An In atom (bonded to 6 O; 3.66 Å from the defect) at an O vacancy (charge +2; the missing O was bonded to 2 In and 2 Zn; nearest metals Zn at 2.1 Å, In at 2.4 Å, Zn at 2.5 Å, In at 2.7 Å and In at 3.2 Å) in amorphous oxide of In and Zn in the atomic ratio 2:1 was studied in HSE06 on r²SCAN geometries (remark: such values missed their lab check, which had only other elements; a learned potential made the glass), where its quadrupole coupling C_Q of ¹¹⁵In equals -166 MHz.

An In atom (bonded to 5 O at 2.09 to 2.20 Å) in amorphous oxide of In and Zn in the atomic ratio 5:1 (no defects, quench #3) was studied in LAK on r²SCAN geometries (remark: such values missed their lab check, which had only other elements; a learned potential made the glass), where its quadrupole coupling C_Q of ¹¹⁵In equals 195 MHz.

An In atom (bonded to 6 O; 2.61 Å from the defect) at interstitial H (charge -1; as a hydroxyl; nearest metals In at 2.6 Å, In at 2.6 Å, In at 2.7 Å, In at 2.7 Å and In at 3.1 Å) in amorphous oxide of In and Ga in the atomic ratio 3:1 was studied in HSE06 on r²SCAN geometries (remark: such values missed their lab check, which had only other elements; a learned potential made the glass; metals trap two of the electrons, and in HSE06 such forms are almost never as stable as charge +1; includes a lasting rearrangement of the glass), where its quadrupole coupling C_Q of ¹¹⁵In equals -70 MHz.

An In atom (bonded to 5 O; 3.18 Å from the defect) at interstitial H (charge +1; as a hydroxyl; nearest metals In at 2.6 Å, In at 2.7 Å, In at 2.8 Å, In at 2.9 Å and In at 2.9 Å) in am-In<sub>2</sub>O<sub>3</sub> was studied in HSE06 on r²SCAN geometries (remark: such values missed their lab check, which had only other elements; a learned potential made the glass), where its quadrupole coupling C_Q of ¹¹⁵In equals -329 MHz.

An In atom (bonded to 5 O; to 6 O without the defect; 3.84 Å from the defect) at interstitial H (charge -1; as a hydroxyl; nearest metals In at 2.4 Å, In at 2.5 Å, In at 2.5 Å, In at 2.9 Å and Ga at 3.2 Å) in amorphous In-Ga oxide (In:Ga = 2:1) was studied in HSE06 on r²SCAN geometries (remark: such values missed their lab check, which had only other elements; a learned potential made the glass; it may ionize in a larger cell; metals trap two of the electrons, and in HSE06 such forms are almost never as stable as charge +1; includes a lasting rearrangement of the glass), where its quadrupole coupling C_Q of ¹¹⁵In equals 156 MHz.

Within DFT (r2SCAN), an In atom (bonded to 6 O; 2.66 Å from the defect) at interstitial H (charge +1; as a hydroxyl; nearest metals Zn at 2.4 Å, Zn at 2.5 Å, In at 2.7 Å, In at 2.7 Å and Zn at 3.0 Å) in amorphous oxide of In and Zn in the atomic ratio 1:2 (remark: such values missed their lab check, which had only other elements; a learned potential made the glass) is found to have a quadrupole coupling C_Q of ¹¹⁵In of 231 MHz and a field-gradient asymmetry η of 0.72.

An In atom (bonded to 4 O and 1 H; to 5 O without the defect; 1.84 Å from the defect) at an O vacancy holding one H (charge +1; as H on metal; the missing O was bonded to 1 In and 2 Ga; nearest metals Ga at 1.6 Å, In at 2.1 Å, Ga at 2.1 Å, In at 3.5 Å and Ga at 3.7 Å) in amorphous oxide of In and Ga in the atomic ratio 1:1 was studied in LAK on r²SCAN geometries (remark: such values missed their lab check, which had only other elements; a learned potential made the glass), where its quadrupole coupling C_Q of ¹¹⁵In equals 244 MHz.